At the PBEsol (partly with r²SCAN force constants) + T-matrix and Boltzmann transport level, interstitial Si in diamond-cubic Ge (space group Fd-3m) (neutral, 1e20 defects/cm³, 300 K, relaxation-time approximation) (remark: the same calculation in r2SCAN missed its lab check; from a small supercell, whose images affect the defect strongly; the host's gap nearly or wholly closes in this functional) shows an upper cutoff frequency for 50% of the cumulative phonon thermal conductivity of 0.84 THz and a phonon MFP Λ at κ_cum/κL = 50% of 1000 nm.
According to HSE06 (partly with r²SCAN force constants) + T-matrix and Boltzmann transport, a nitrogen-for-oxygen substitution (N_O) in periclase (MgO) (charge -1, no free-carrier scattering, 1e20 defects/cm³, 300 K, relaxation-time approximation) (remark: the same calculation in r2SCAN missed its lab check on dopants that give free carriers; the defect's scattering is probably a little low) has an upper cutoff frequency for 50% of the cumulative phonon thermal conductivity of 6.2 THz and a phonon MFP Λ at κ_cum/κL = 50% of 43 nm.
At the HSE06 (partly with r²SCAN force constants) + T-matrix and Boltzmann transport level, a zirconium-for-boron substitution (Zr_B) in c-BN (charge +1, no free-carrier scattering, 1e20 defects/cm³, 300 K, relaxation-time approximation) (remark: the same calculation in r2SCAN missed its lab check on dopants that give free carriers; the defect's scattering is probably a little low; from a small supercell, whose images affect the defect strongly) shows an upper cutoff frequency for 50% of the cumulative phonon thermal conductivity of 12 THz and a phonon MFP Λ at κ_cum/κL = 50% of 80 nm.
At the r²SCAN + T-matrix and Boltzmann transport level, a vacancy on Zn's site in wurtzite ZnO (space group P63mc) (charge -2, no free-carrier scattering, 1e20 defects/cm³, 300 K, relaxation-time approximation) (remark: this method missed its lab check on dopants that give free carriers; the defect's scattering is probably a little low; a lower structure may have been missed; this charge state may not be the stable one; rough, as an atom is too loosely held to be harmonic) shows an upper cutoff frequency for 50% of the cumulative phonon thermal conductivity of 2.1 THz and a phonon MFP Λ at κ_cum/κL = 50% of 41 nm.